Formula & System & Method & Remark & Result \\
\hline
6-atom Ir cluster on the bare TiN(100) surface & lowest total energy among the structures sampled, no cluster-surface reaction & DFT (PBEsol) & the same calculation in r2SCAN+rVV10 missed its lab check; a larger cell may hold a lower, longer shape & binding energy per atom against isolated adatoms (positive if bound) 1.28 eV; energy to detach one atom as an isolated adatom 1.32 eV; energy per atom relative to the bulk metal 1.80 eV; binding energy per atom against free atoms (positive if bound) 6.58 eV; energy to split into adsorbed clusters of 4 and 2 atoms 1.87 eV; energy to split into adsorbed clusters of 3 and 3 atoms 2.37 eV \\
Ni_2/Gr & lowest total energy among the structures sampled, no cluster-surface reaction & DFT (PBEsol) & the same calculation in r2SCAN+rVV10 missed its lab check & binding energy per atom against isolated adatoms (positive if bound) 0.21 eV; energy to detach one atom as an isolated adatom 0.41 eV; energy per atom relative to the bulk metal 3.16 eV; binding energy per atom against free atoms (positive if bound) 2.30 eV \\
3-atom Cu cluster on bare CoSi2(111), ending in a Si-Co-Si trilayer & lowest total energy among the structures sampled, no cluster-surface reaction & r2SCAN+rVV10 & this method missed its lab check & binding energy per atom against isolated adatoms (positive if bound) -0.50 eV; energy per atom relative to the bulk metal -0.15 eV; binding energy per atom against free atoms (positive if bound) 4.29 eV \\
3-atom Sb cluster on the bare m-HfO2(-111) surface & lowest total energy among the structures sampled, no cluster-surface reaction & rev-vdW-DF2 & the same calculation in r2SCAN+rVV10 missed its lab check & binding energy per atom against isolated adatoms (positive if bound) 1.25 eV; energy to detach one atom as an isolated adatom 1.75 eV; binding energy per atom against free atoms (positive if bound) 2.50 eV \\
Ni4 on θ-TaN(0001) terminated by a full NH layer in place of the next N & lowest total energy among the structures sampled, no cluster-surface reaction & r2SCAN+rVV10 & this method missed its lab check; a lower flat form between the capping groups may have been missed; rests on an intact structure that is metastable against reacting with the surface; the program warned about an electronic state; the slab's magnetism may be an artefact; a cluster changed between flat and heaped in this method; the flat form may be barely stable, or a saddle; an idealized termination & binding energy per atom against isolated adatoms (positive if bound) 0.32 eV; energy per atom relative to the bulk metal 1.88 eV; binding energy per atom against free atoms (positive if bound) 2.97 eV; energy to split into adsorbed clusters of 2 and 2 atoms 2.17 eV \\
a 3-atom Au cluster on monolayer WSe2 & lowest form found, unreacted with the surface & rev-vdW-DF2 & the same calculation in r2SCAN+rVV10 missed its lab check & binding energy per atom against isolated adatoms (positive if bound) 0.95 eV; energy to detach one atom as an isolated adatom 0.99 eV; energy per atom relative to the bulk metal 1.56 eV; binding energy per atom against free atoms (positive if bound) 1.81 eV \\
Sn cluster with 4 atoms on H-covered Si(111), at one H per top Si atom & lowest total energy among the structures sampled, no cluster-surface reaction & HSE06+D3(BJ)//r2SCAN+rVV10 & the same calculation in r2SCAN+rVV10 missed its lab check; rests on an intact structure that is metastable against reacting with the surface; the flat form isn't level & binding energy per atom against isolated adatoms (positive if bound) 1.55 eV; binding energy per atom against free atoms (positive if bound) 2.48 eV; energy to split into adsorbed clusters of 2 and 2 atoms 3.07 eV \\
Ta_5 cluster supported on a MoS2 monolayer & lowest total energy among the structures sampled, no cluster-surface reaction & DFT (PBEsol) & the same calculation in r2SCAN+rVV10 missed its lab check; rests on an intact structure that is metastable against reacting with the surface & binding energy per atom against isolated adatoms (positive if bound) 2.59 eV; energy to detach one atom as an isolated adatom 3.11 eV; energy per atom relative to the bulk metal 2.68 eV; binding energy per atom against free atoms (positive if bound) 6.26 eV \\
a 6-atom Cu cluster on α-cristobalite SiO2(101) with 4.9 Cl per nm² & lowest form found, unreacted with the surface & DFT (PBEsol) & the same calculation in r2SCAN+rVV10 missed its lab check & binding energy per atom against isolated adatoms (positive if bound) 2.15 eV; energy per atom relative to the bulk metal 1.76 eV; binding energy per atom against free atoms (positive if bound) 2.31 eV \\
6-atom Ru cluster on the bare AlN(10-10) surface & lowest total energy among the structures sampled, no cluster-surface reaction & HSE06+D3(BJ)//r2SCAN+rVV10 & the same calculation in r2SCAN+rVV10 missed its lab check; a larger cell may hold a lower, longer shape; the program warned about an electronic state; the flat form isn't level & binding energy per atom against isolated adatoms (positive if bound) 1.32 eV; binding energy per atom against free atoms (positive if bound) 4.28 eV; energy to split into adsorbed clusters of 4 and 2 atoms 2.73 eV \\
2-atom Ir nucleus on a Rh(111) substrate & lowest total energy among the structures sampled, no cluster-surface reaction & DFT (PBEsol) & the same calculation in r2SCAN+rVV10 missed its lab check & binding energy per atom against isolated adatoms (positive if bound) 0.54 eV; energy to detach one atom as an isolated adatom 1.08 eV; energy per atom relative to the bulk metal 1.98 eV; binding energy per atom against free atoms (positive if bound) 6.40 eV \\
5-atom Zn nucleus on a Ru(0001) substrate & lowest total energy among the structures sampled, no cluster-surface reaction & RPBE & the same calculation in r2SCAN+rVV10 missed its lab check; a larger cell may hold a lower, longer shape & binding energy per atom against isolated adatoms (positive if bound) 0.03 eV; energy to detach one atom as an isolated adatom 0.10 eV; energy per atom relative to the bulk metal -0.52 eV; binding energy per atom against free atoms (positive if bound) 1.26 eV; energy to split into adsorbed clusters of 3 and 2 atoms 0.18 eV \\
a 2-atom Sb cluster on bare GaN(10-10) & lowest form found, unreacted with the surface & HSE06+D3(BJ)//r2SCAN+rVV10 & the same calculation in r2SCAN+rVV10 missed its lab check & binding energy per atom against isolated adatoms (positive if bound) 0.79 eV; energy to detach one atom as an isolated adatom 1.58 eV; binding energy per atom against free atoms (positive if bound) 3.30 eV \\
Ni5 cluster adsorbed on clean alpha-Al2O3(0001) & lowest total energy among the structures sampled, no cluster-surface reaction & DFT (PBEsol) & the same calculation in r2SCAN+rVV10 missed its lab check; the flat form isn't level & binding energy per atom against isolated adatoms (positive if bound) 1.69 eV; energy to detach one atom as an isolated adatom 2.16 eV; energy per atom relative to the bulk metal 1.79 eV; binding energy per atom against free atoms (positive if bound) 3.67 eV; energy to split into adsorbed clusters of 3 and 2 atoms 2.42 eV \\
2-atom Mo cluster on the bare GaAs(110) surface & most stable structure found, including reactions with the surface & HSE06+D3(BJ)//r2SCAN+rVV10 & the same calculation in r2SCAN+rVV10 missed its lab check; it reacts with the surface, and a lower structure may well be missing; the program warned about an electronic state & binding energy per atom against isolated adatoms (positive if bound) 0.58 eV; binding energy per atom against free atoms (positive if bound) 3.50 eV \\
a 5-atom Cu cluster on bare RuO2(110) & lowest form found, unreacted with the surface & DFT (PBEsol) & the same calculation in r2SCAN+rVV10 missed its lab check; the slab's magnetism may be an artefact & binding energy per atom against isolated adatoms (positive if bound) 0.94 eV; energy to detach one atom as an isolated adatom 1.15 eV; energy per atom relative to the bulk metal 0.67 eV; binding energy per atom against free atoms (positive if bound) 3.40 eV; energy to split into adsorbed clusters of 3 and 2 atoms 1.14 eV \\
adsorbed W2 cluster on the basal plane of monolayer 1T-HfS2 & lowest total energy among the structures sampled, no cluster-surface reaction & DFT (PBEsol) & the same calculation in r2SCAN+rVV10 missed its lab check; rests on an intact structure that is metastable against reacting with the surface & binding energy per atom against isolated adatoms (positive if bound) -0.48 eV; energy to detach one atom as an isolated adatom -0.95 eV; energy per atom relative to the bulk metal 3.94 eV; binding energy per atom against free atoms (positive if bound) 5.20 eV \\
5-atom Co nucleus on a Ta(110) substrate & lowest total energy among the structures sampled, no cluster-surface reaction & RPBE & the same calculation in r2SCAN+rVV10 missed its lab check; its magnetic state differs between methods & binding energy per atom against isolated adatoms (positive if bound) -0.04 eV; energy to detach one atom as an isolated adatom 0.03 eV; energy per atom relative to the bulk metal 0.02 eV; binding energy per atom against free atoms (positive if bound) 4.33 eV; energy to split into adsorbed clusters of 3 and 2 atoms 0.14 eV \\
Ta_4 on monolayer h-BN & lowest total energy among the structures sampled, no cluster-surface reaction & rev-vdW-DF2 & the same calculation in r2SCAN+rVV10 missed its lab check & binding energy per atom against isolated adatoms (positive if bound) 4.04 eV; energy to detach one atom as an isolated adatom 4.57 eV; energy per atom relative to the bulk metal 3.52 eV; binding energy per atom against free atoms (positive if bound) 4.74 eV; energy to split into adsorbed clusters of 2 and 2 atoms 6.55 eV \\
Al_6 cluster supported on a WS2 monolayer & lowest total energy among the structures sampled, no cluster-surface reaction & rev-vdW-DF2 & the same calculation in r2SCAN+rVV10 missed its lab check; a larger cell may hold a lower, longer shape & binding energy per atom against isolated adatoms (positive if bound) 0.98 eV; energy to detach one atom as an isolated adatom 1.75 eV; energy per atom relative to the bulk metal 1.19 eV; binding energy per atom against free atoms (positive if bound) 2.16 eV; energy to split into adsorbed clusters of 4 and 2 atoms 2.17 eV; energy to split into adsorbed clusters of 3 and 3 atoms 2.82 eV \\
Pt_6 cluster on the clean wurtzite ZnO(10-10) surface & lowest total energy among the structures sampled, no cluster-surface reaction & r2SCAN+rVV10 & this method missed its lab check; rests on an intact structure that is metastable against reacting with the surface & binding energy per atom against isolated adatoms (positive if bound) 1.50 eV; energy to detach one atom as an isolated adatom 2.12 eV; energy per atom relative to the bulk metal 1.52 eV; binding energy per atom against free atoms (positive if bound) 4.59 eV; energy to split into adsorbed clusters of 4 and 2 atoms 2.81 eV; energy to split into adsorbed clusters of 3 and 3 atoms 2.54 eV \\
Mo_4/β-Mo2N(001) (bare surface) & lowest total energy among the structures sampled, no cluster-surface reaction & r2SCAN+rVV10 & this method missed its lab check; the slab's magnetism may be an artefact & binding energy per atom against isolated adatoms (positive if bound) 0.91 eV; energy per atom relative to the bulk metal 1.47 eV; binding energy per atom against free atoms (positive if bound) 4.52 eV \\
5-atom Mn nucleus on a Cu(111) substrate & lowest total energy among the structures sampled, no cluster-surface reaction & r2SCAN+rVV10 & this method missed its lab check & binding energy per atom against isolated adatoms (positive if bound) 0.21 eV; energy to detach one atom as an isolated adatom 0.42 eV; binding energy per atom against free atoms (positive if bound) 2.91 eV; energy to split into adsorbed clusters of 3 and 2 atoms 0.67 eV \\
6-atom Sb nucleus on a Mo(110) substrate & lowest total energy among the structures sampled, no cluster-surface reaction & r2SCAN+rVV10 & this method missed its lab check & binding energy per atom against isolated adatoms (positive if bound) -0.19 eV; binding energy per atom against free atoms (positive if bound) 4.67 eV; energy to split into adsorbed clusters of 4 and 2 atoms 0.02 eV; energy to split into adsorbed clusters of 3 and 3 atoms -0.19 eV \\